## Li$_4$SrSb$_2$ (R$\bar{3}$m)
HSE06 results
mass per unit volume: 3.699 g cm⁻³
mean NN distance: 2.854 Å
a-axis lattice constant: 4.697 Å
c: 25.30 Å
avg. NN distance at the Sr site (14 neighbors): 3.541 Å

## InBiTe$_2$ (R3m)
PBEsol results
mean atomic volume: 33.1 Å^3/atom

## Be$_2$LiGaSe$_4$ (I$\bar{4}$2m)
PBEsol results
lowest zone-center optical phonon frequency (negative if imaginary): 98.28 cm⁻¹
average high-frequency dielectric constant: 6.346
n$_∞$ (orientational average): 2.519
birefringence Δn (n$_e$ − n$_o$): 0.056

## ordered MgS$_{0.5}$Se$_{0.5}$ (R$\bar{3}$m), -2% biaxial strain in the (0001) plane
LDA results
mean atomic volume: 18.0 Å^3/atom

## Ta2NbPt3Al6 (Cmmm)
PET-OMat-S (machine-learned potential) results
remark: doubtful: the cell and its end members may not have kept one structure
mixing enthalpy with respect to P4/mmm NbPtAl$_2$ and P4/mmm TaPtAl$_2$: -0.184 meV per atom

## ordered Sr$_2$Cd$_{0.5}$Hg$_{0.5}$As$_2$ (Cm), +0.5% biaxial strain in the (001) plane
PBEsol results
lowest zone-center optical phonon frequency (negative if imaginary): 50.09 cm⁻¹

## AlB3N4 (P-4m2)
PET-OMat-S (machine-learned potential) results
mean atomic volume: 7.0 Å^3/atom

## CsBrF$_2$ (R$\bar{3}$m), +1.5% biaxial strain in the (0001) plane
PBEsol results
mean atomic volume: 23.6 Å^3/atom

## BeZnSeTe (P3m1), at 1 GPa
DD-RSH-CAM results
computed E$_g$ (direct): 2.663 eV

## MgCrF$_6$ (R$\bar{3}$)
HSE06 results
remark: without LO-TO splitting
highest Γ-point phonon frequency: 678 cm⁻¹

## Cr2Zn (I4/mmm), on the lattice of Cr2Al
optB86b-vdW results
DOS near E$_F$ (about ±0.2 eV): 0.850 states/eV per atom
average Fermi velocity: 2.116 10⁵ m/s

## Mg$_2$Hf$_2$Pd (I4/mmm)
OFR2 results
formation energy from the elements: -0.14 eV/atom

## MoCoAl5 (P4/mmm)
optB88-vdW results
magnetic moment per atom: 0.05 μ_B/atom

## chalcopyrite Ga$_{0.5}$Al$_{0.5}$P, -1.5% biaxial strain in the (001) plane
r²SCAN results
a-axis lattice constant: 5.379 Å
c: 11.08 Å
mass per unit volume: 3.288 g cm⁻³
mean NN distance: 2.352 Å
shortest Al nearest-neighbour distance: 2.352 Å
longest center-to-vertex distance in the Al coordination polyhedron: 2.352 Å

## HZnOF (Pnma)
vdW-DF-cx results
remark: doubtful: it includes the strain energy of another functional's geometry
formation energy from the elements: -1.66 eV/atom

## AuSbSe$_2$ (R$\bar{3}$m)
WC results
remark: doubtful: it includes the strain energy of another functional's geometry
formation energy from the elements: 0.00 eV/atom

## BiLi2RbBr3Cl3 (P1), +1% (100) biaxial strain, out-of-plane dimension fixed
evGW0@r2SCAN results
computed E$_g$ (direct): 6.069 eV

## ordered SrPtSi$_{1.5}$Ge$_{1.5}$ (C2)
HSE06 results
formation energy from the elements: -0.68 eV/atom

## V5MoN6 (P-62m)
PBEsol results
C$_{33}$: 935.6 GPa
C$_{44}$: 278.4 GPa
Voigt-Reuss-Hill Poisson ratio ν$_{VRH}$: 0.188
longitudinal sound velocity v$_l$ (polycrystalline): 10.36 km s⁻¹
shear sound speed (polycrystalline): 6.420 km s⁻¹
Debye temperature from elastic constants: 1029 K

## gallium(III) nitride
GAM results
static relative permittivity: 11.5
measured: static permittivity = 8.9 (wurtzite)

## Cu$_2$CdSiS$_2$Se$_2$ (C2)
PBEsol results
CBM effective mass: 0.11 m_e

## Ba$_2$CrSbO$_6$ (Fm$\bar{3}$m), +0.75% biaxial strain in the (111) plane
HSE06 results
mean atomic volume: 13.1 Å^3/atom

## ZrPd$_2$O$_6$ (P$\bar{3}$1m), +1% uniaxial strain along [1-100], other dimensions held
r²SCAN results
mean NN distance: 2.007 Å
shortest Pd nearest-neighbour distance: 1.993 Å
longest center-to-vertex distance in the Pd coordination polyhedron: 1.996 Å

## NaAgF$_2$ (P6$_3$/mmc)
vdW-DF results
Voigt–Reuss–Hill shear modulus: 17.76 GPa
VRH Young's modulus: 47.29 GPa
C$_{11}$: 64.62 GPa
C$_{12}$: 31.41 GPa
C$_{13}$: 36.87 GPa